First-principles data

DFT (r2SCAN) run on Zn4SeS3 (P-43m), Li on Zn's site, an ordered alloy finished: Bader charge of the Li atom in charge state -1 = 0.87 e
r2SCAN+rVV10 run on 3R-moly disulfide (R3m, #160), Li interstitial defect finished: Bader charge of the Li atom in charge state +1 = 0.89 e